1. alpha-quartz germanium dioxide, Al on the Ge site, charge +1, spin 1, about C2 symmetry, nucleus: Ge with 4 O at 1.73 to 1.76 Å, 4.02 Å from the atom with the most spin, mean of 2 alike: PBEsol on HSE06 geometries quadrupole coupling eQVzz/h of ⁷³Ge -14.2 MHz, net spin on the atom (in its Voronoi cell) -0.001 electrons